crystal; space group; system; theory; remark; result
gaseous AsH2(NiPr2); -; name: (diisopropylamino)arsine; PBE0-D3(BJ)//ωB97X-D3(BJ); "not checked against measurements; the ion is at best metastable"; "adiabatic ionization energy 7.16 eV; adiabatic electron affinity -0.52 eV; anion vertical detachment energy 1.06 eV"
wurtzite GaN with Li on 2.08% of the cation sites and Si on 4.17% of the cation sites; -; stress-free, one quasi-random Ga45Si2LiN48 cell, lowest unconstrained path found for polarization reversal in 48 formula units; DFT (LDA); not checked against measurements; switching barrier 112.7 meV per formula unit
gaseous SBr; -; name: sulfur monobromide; binary-encounter-Bethe (BEB) theory on G0W0 levels//ωB97X-D3(BJ); not checked against measurements; electron energy at the peak of the ionization cross section 60 eV
4H-silicon carbide; -; Sc_C, 4H, h-site C, charge +3, 2 unpaired electrons, Sc off-site, interstitial-plus-vacancy-like, no free-carrier scattering, direction-averaged; HSE06 (partly with r2SCAN force constants) + T-matrix and Boltzmann transport; "the same calculation in r2SCAN missed its lab check on dopants that give free carriers; the defect's scattering is probably a little low; leaves out scattering by the defect's spin or reorientation; from a small supercell, whose images affect the defect strongly"; "threshold defect concentration (lowering the lattice thermal conductivity at 300 K by 10%) 1.3e+18 cm⁻³; threshold defect concentration (lowering the lattice thermal conductivity at 300 K by 50%) 2.7e+19 cm⁻³"
gas-phase reaction MoF6 + PH3 → Mo(PH2)F5 + HF; -; -; ωB97X-D3(BJ); -; "Mo-F distance (reacting bond in the first reactant) 1.82 Å; Mo-F Mayer bond order (reacting bond in the first reactant) 0.97; Hirshfeld charge on the Mo in the first reactant 1.15 e; H-P distance (reacting bond in the second reactant) 1.42 Å; H-P Mayer bond order (reacting bond in the second reactant) 0.98"
Ge-O bond breaking in the cluster Ge(GeH3)(OH)2-OGeH3, modelling the native oxide of germanium, by HF2⁻ in aqueous solution; -; plus 3 explicit H2O, etchant conc. 1 M, proceeding associatively; ωB97M-V/SMD//B3LYP-D4; this method missed its lab check; "Gibbs energy of the reactant complex relative to the separated reactants (25 °C) 13.5 kJ/mol; Gibbs energy of the first transition state relative to the separated reactants (Ge-F forms, 25 °C) 36.9 kJ/mol; Gibbs energy of the intermediate relative to the separated reactants (adduct, 25 °C) 28.9 kJ/mol; Gibbs energy of the second transition state relative to the separated reactants (Ge-O breaks and H transfer, 25 °C) 41.0 kJ/mol; Gibbs energy of the product complex relative to the separated reactants (25 °C) 25.3 kJ/mol"
MoN (molybdenum mononitride); #62; Fe_Mo, rich limits from the elemental reference phases or the onset of spontaneous vacancy formation, neglecting secondary compound phases; RPBE on r2SCAN geometries; "not checked against measurements; the perfect host can distort, which makes this less sure"; "solution energy (Mo-rich, Fe from bulk Fe) 0.98 eV; solution energy (N-rich, Fe from bulk Fe) 0.54 eV"
ZB gallium arsenide; -; Rh_Ga, charge +2, atom: Ga with 4 As at 2.44 to 2.52 Å, 4.0 Å from the defect; DFT (r2SCAN); -; "Bader charge of Ga (ground state) 0.65 e; change in the Bader charge of Ga (from the perfect crystal) -0.02 e"
gas-phase ligand-exchange reaction Nb(N(CH3)2)5 + Si2H6 → NbH(N(CH3)2)4 + CH3N(CH3)SiH2SiH3; -; -; r2SCAN-D4//ωB97X-D3(BJ); not checked against measurements; activation enthalpy at 298 K (from separated reactants, singlet path) 50.0 kJ/mol
Si–Si bond rupture in aqueous medium with NH2O⁻ as the etching species (silicon represented by the cluster Si(SiH3)2F–SiH3); -; microsolvated by 3 extra waters, 1 mol/L etchant, associative route, not the most favorable path found; LC-ωPBE-D3(BJ)/SMD//B3LYP-D4; "this method missed its lab check; rough, as a constrained structure stands in for a saddle"; Gibbs energy barrier at 25 °C (largest rise from the reactants or any minimum reached first) 99.2 kJ/mol
OH-terminated m-ZrO2(-111) (4.5 bridging OH nm⁻²); -; Al atom (bonded to 3 Cl, and to 2 O of the surface) of intact adsorbed AlCl3, surface concentration Γ = 0.75 nm⁻²; r2SCAN+rVV10; a bond of the surface opens; "shortest bond length Al-Cl 2.19 Å; longest bond length Al-Cl 2.28 Å; shortest bond length Al-O (to the surface) 1.80 Å; longest bond length Al-O (to the surface) 1.91 Å; height above the adsorbate-free surface's top heavy atom 1.1 Å"
amorphous InGaZnO4 surface with OH at an areal density of 6.9 nm⁻²; -; "Cl atom (in Cl2HOTi; bonded to Ti; one of 2 alike) of the adsorbed product of the step O-TiCl3* + H2O → O-TiCl2(OH)* + HCl (earlier: TiCl4 binds at O-H and loses Cl as HCl), surface concentration Γ = 0.86 nm⁻²"; PBEsol ΔSCF on r2SCAN+rVV10 geometries; "not checked against measurements; one small patch, and a learned potential made the glass; the surface is metastable, as it has a lower form; the product may have lower forms"; core-level Cl 2p3/2 binding-energy shift (relative to Cl bonded to Ti in gaseous TiCl4) -2.60 eV
breaking in water of the silicon–oxygen bond of SiF3-OSiH3, a cluster mimicking SiO2, by NH2OH binding through its own oxygen; -; plus 3 explicit H2O, etchant conc. 1 M, proceeding associatively; DLPNO-CCSD(T)/CBS//B3LYP-D4 plus ωB97M-V/SMD solvation; this method missed its lab check; "Gibbs energy barrier at 25 °C (largest rise from the reactants or any minimum reached first) 50.4 kJ/mol; log10 of the Eyring rate per bond in s⁻¹ (25 °C, 1 mol/L of etchant) 4.0"
free-standing HfO2 slab (parent phase: polar orthorhombic Pca21, orientation: (011), cation layers: 8); -; polar c axis, 37 Å² surface cell with 3 H2O adsorbed per face and 1 H⁺ moved from the P+ face to the P− face; one-shot HSE06 on r2SCAN+rVV10 orbitals and geometries; "not checked against measurements; the bare film is only metastable; some molecules are loosely bound and turn easily; sensitive to the arrangement of H"; change in ionisation energy from the bare film (from the bulk band edge, mean of both faces) 0.23 eV
aqueous complexation of the [Fe(C2H4NO2)(H2O)4]⁺ cation by the C2H4NO2⁻ anion to produce [Fe(C2H4NO2)2(H2O)2] + 2 H2O; -; ligand, in any protonation state: glycinate; r2SCAN-D4/SMD//B3LYP-D4 with no outer waters; "the same calculation in ωB97M-V/SMD missed its lab check; the method's mean absolute error on like measurements is 10.1 log units"; log10 of the binding constant at 25 °C 10.0
Au (gold); #225; Si replacing Au at the coherent twin interface with (111) twin plane; r2SCAN (VASP); -; relaxation volume (far from the fault) -1.9 Å³
substitutional N on the O site near the interface of Al2O3 on GaN(0001); -; a-Al2O3 on Ga-face GaN(0001), interface 1, 1.1 Å into the a-Al2O3, 2 Al + 1 Ga neighbours; hybrid DFT (HSE06); "one site in one model; the glass itself may hold the carrier; includes a wider rearrangement of the stack; its depth differs with its charge; this method missed its lab check"; "transition level above valence band of GaN (+2/0) 0.22 eV; transition level below conduction band of GaN (+2/0) 3.00 eV; transition level above valence band of amorphous Al2O3 (+2/0) 0.76 eV; transition level below conduction band of amorphous Al2O3 (+2/0) 4.68 eV"
Ni_i in amorphous MgAl2O4; -; total charge +2, EF halfway between the band edges, sample mean over cells with the metal at each cell's lowest-energy site; DFT (r2SCAN); "not checked against measurements; a learned potential made the glass"; "solution energy (against bulk Ni) 2.01 eV; solution energy (against a free Ni atom) -2.58 eV"
bare (111)-oriented aluminum surface; -; O atom (bonded to N, and to Al of the surface) of intact adsorbed N2O, surface concentration Γ = 0.91 nm⁻²; RPBE ΔSCF on r2SCAN+rVV10 geometries; "its lab check passed, but had no case like this; at best metastable, as a reacted form is lower"; core-level O 1s binding energy (from the Fermi level, calibrated to one measured line) 531.13 eV
cyclo[C(CH3)(SiI)CHCHCHCH]* splitting into (MeCp)* and SiI* on ScSi(010) (Sc/Si termination, axes c < a < b); -; -; r2SCAN+rVV10//rev-vdW-DF2; not checked against measurements; reaction energy (each species adsorbed separately) -3.31 eV
pristine Cu(111) after an uptake of 6.1 H atoms nm⁻²; -; recoil ejection of CuH from the surface, CuH with its shared ligands kicked outward normal to the surface, its Cu bonded to 9 surface Cu and 1 surface H atoms, its H atoms making 2 bonds to surface Cu, Cu 0.94 Å under the uppermost atom, 0.66 nm², 0 K, one run at 5.365 eV recoil, fragment being the kicked atoms carrying any ligands that held on, minus any that split away; r2SCAN molecular dynamics; -; "kinetic energy of the departing fragment along the normal (at 134.82 fs) 0.51 eV; kinetic energy of the departing fragment along the normal (at 178.82 fs) 0.32 eV"
amorphous gallium zinc oxide with an atomic Ga:Zn ratio of 2:1; -; O atom (bonded to 3 Ga at 1.79 to 2.08 Å), pristine, quenched model 4; DFT (r2SCAN); "such values missed their lab check; a learned potential made the glass"; "quadrupole coupling C_Q of ¹⁷O 4.65 MHz; field-gradient asymmetry η 0.66"
2H-aluminum nitride; -; C_N-Mg_Al complex, charge +1, spin 1/2, about C1 symmetry, nucleus: Al with 3 N at 1.86 to 1.88 Å and 1 C at 1.93 Å, 1.93 Å from the atom with the most spin; r2SCAN on HSE06 geometries; "this charge is never the stable one; the isotropic part lacks core polarization"; "isotropic ²⁷Al hyperfine coupling a -27.7 MHz; axial ²⁷Al hyperfine coupling b (A∥ = a + 2b) -0.45 MHz"
amorphous indium zinc oxide with an atomic In:Zn ratio of 1:5; -; "O atom (bonded to 4 Zn; 3.70 Å from the defect) at an O vacancy (charge 0; the missing O was bonded to 1 In and 3 Zn; nearest metals Zn at 1.5 Å, Zn at 2.0 Å, Zn at 2.4 Å, In at 2.5 Å and Zn at 3.1 Å)"; LAK on r2SCAN geometries; "such values missed their lab check; a learned potential made the glass"; quadrupole coupling C_Q of ¹⁷O -2.55 MHz
Al7BN8; Cm; interstitial Li, an ordered alloy; DD-RSH-CAM; -; "distance from the Li atom to its nearest neighbour, N (charge +1) 1.83 Å; distance from the Li atom to its nearest neighbour, N (charge 0) 1.81 Å"
the product complex of the gas-phase ligand exchange InHCl2 + AlH3 → InH2Cl + AlH2Cl; -; singlet; ωB97M-V//ωB97X-D3(BJ); not checked against measurements; enthalpy at 298 K relative to the separated reactants -191.4 kJ/mol
otherwise clean Si(001)-2×1, with its top layer of Ge; -; "reaction AsH* → As* + H* (decomposition of an adsorbed fragment; the group's H moves to a surface Ge atom that is bonded to its site) bridging neighbouring atoms of two dimers in one row (Ge and Ge), 2.36 nm² cell"; transition-state theory on RPBE//r2SCAN+rVV10; r2SCAN+rVV10 missed its lab check on barriers; "log10 of the rate constant of crossing the barrier in s⁻¹ (400 °C) 5.4; log10 of the rate constant of crossing the barrier in s⁻¹ (600 °C) 7.1; log10 of the rate constant of crossing the barrier in s⁻¹ (800 °C) 8.2; log10 of the rate constant of crossing the barrier in s⁻¹ (1000 °C) 8.9"
aqueous cleavage of the Si-H bond of SiH(NH2)2-H (a cluster model of hydrogen-rich nitride or polysilazane) by HF; -; plus 3 explicit H2O, etchant conc. 1 M, proceeding associatively; ωB97M-V/C-PCM//B3LYP-D4; "this method missed its lab check; probably overstates the barrier, as another protonated group would leave first"; "Gibbs energy barrier at 25 °C (largest rise from the reactants or any minimum reached first) 88.2 kJ/mol; log10 of the Eyring rate per bond in s⁻¹ (25 °C, 1 mol/L of etchant) -2.7"
MoO2Br2* → MoO2Br* + Br* on Mo(110) already carrying 23.2 × 10¹⁴ B adatoms/cm²; -; lateral cell area: 1.12 nm²; r2SCAN+rVV10//rev-vdW-DF2; "the same calculation in rev-vdW-DF2 missed its lab check on clean surfaces' barriers; the saddle has no imaginary mode on a rigid slab"; "energy of the transition state relative to the gas-phase reactant -2.03 eV; energy of the transition state less that on the clean surface, both relative to the gas 3.72 eV"
amorphous SiOCN with 11 at.% H (Si40O40N18C10H14 model); -; reaction Si-C + H2S → Si-SH + H-C of one molecule with one Si-C bond, reacting bond 1.98 Å, picked for a low TS and a low product, attacked Si CN = 2 O + 1 N + 1 C, leaving C CN = 2 H + 2 Si, angles to the bond 97°/109°/140°; rev-vdW-DF2 on r2SCAN+rVV10 geometries; "barely checked against measurements; the glass is a bond-switching model; probably about 0.2 eV too low, to judge by coupled cluster on molecules; includes a lasting rearrangement of the glass"; transition-state energy (relative to the free gas and the empty glass) 1.32 eV
clean wz-ZnO(10-10) surface; -; ordered monolayer of the thiol C6HF5S (R-SH → RS* + H*, R = pentafluorophenyl, H* on a surface anion), Γ = 2.98 molecules nm⁻², 1/cell; rev-vdW-DF2; -; "mean number of bonds to the surface 2 per molecule; mean bond length from the molecule's S to the surface's Zn 2.42 Å"
reaction 2 Co(s) + SiH4(g) → Co2Si(s) + 2 H2(g); -; -; r2SCAN+rVV10//rev-vdW-DF2; not checked against measurements; "electronic reaction energy -1.23 eV; reaction free energy with each gas at 1 bar (200 °C) -1.73 eV; reaction free energy with each gas at 1 bar (300 °C) -1.82 eV; reaction free energy with each gas at 1 bar (400 °C) -1.91 eV"